{"formula": "cubic GeO6Se2", "sg": "Pa-3", "case": "point defect Mn_Ge", "xc": "HSE06", "charge-state transition level (0/−1) referenced to the VBM [eV]": 2.91, "charge-state transition level (0/−1) under the CBM [eV]": 2.18, "charge-state transition level (−1/−2) referenced to the VBM [eV]": 4.28, "charge-state transition level (−1/−2) under the CBM [eV]": 0.81}
{"formula": "tetragonal NbP", "sg": "I4_1md", "case": "dilute Mn dopant", "xc": "r²SCAN", "remark": "it replaces Nb; with a chemical potential of -2.11 eV for the replaced atom", "enthalpy of solution from the pure element [eV]": 0.10}
{"formula": "monoclinic Ge2P2S6", "sg": "Pc", "case": "point defect As_S, site 2a at 0.2 0.07 0.34", "xc": "HSE06", "remark": "further charges may be stable", "charge-state transition level (+2/+1) referenced to the VBM [eV]": 0.25, "charge-state transition level (+2/+1) under the CBM [eV]": 2.64, "charge-state transition level (+1/−1) referenced to the VBM [eV]": 0.94, "charge-state transition level (+1/−1) under the CBM [eV]": 1.95}
{"formula": "triclinic CuPSe5Ti", "sg": "P-1", "case": "point defect Mn_Cu, site 2i at 0.45 0.73 0.86, in the growth that favours it most", "xc": "r²SCAN+rVV10 with HSE06 band edges", "remark": "further charges may be stable", "charge-state +1 formation energy (EF at the VB maximum) [eV]": 1.46}